transition-state theory on HSE06-D3(BJ)//r²SCAN+rVV10 run on a-HfO2 (6.7 OH/nm²), (dimethylamino)dimethyl(3,3,3-trifluoropropyl)silane adsorbed, 1.19 nm² supercell (remark: not checked against measurements; one patch of a glass that a learned potential made) finished: Arrhenius activation energy of molecular desorption at 250 °C = 1.31 eV, 150 °C rate constant for desorption as the intact molecule, as log10(k/s⁻¹) = 4.6, 250 °C rate constant for desorption as the intact molecule, as log10(k/s⁻¹) = 7.6, 350 °C rate constant for desorption as the intact molecule, as log10(k/s⁻¹) = 9.6, 450 °C rate constant for desorption as the intact molecule, as log10(k/s⁻¹) = 11.0